Calculated properties

Task: estimate the GGA-PBEsol result for LaCoGe (space group P4/nmm) ((001) plane strained biaxially by -0.75%) (remark: doubtful).
Answer: strain energy 1.204 meV/atom

Q: What does GLLB-SC give for dinitrogen monoxide (space group Pnma) (at 6 gigapascals) (remark: doubtful)?
A: The hole effective mass m_h* harmonically averaged over directions is 3.015 m₀.

Task: estimate the LDA result for Cu₂FeAlO₄ (space group P3̄m1) (remark: doubtful: it includes the strain energy of another functional's geometry).
Answer: formation energy -1.80 eV/atom

Q: What does rVV10 give for NiOF₃ (space group C2/m)?
A: The formation energy is -1.27 eV/atom.